Computed values

[HSE06 (partly with r2SCAN force constants) + T-matrix] 4H-SiC in P63mc, Mn on C's site, 4H polytype, quasi-cubic (k) C site, charge +2, 3 unpaired electrons, Mn relaxed off the site, like an interstitial beside a vacancy (remark: not checked against measurements; the defect's scattering is probably a little low; a weak resonance can come from the cell's size; leaves out scattering by the defect's spin or reorientation; from a small supercell, whose images affect the defect strongly): ν_res for phonon scattering = 4.1 THz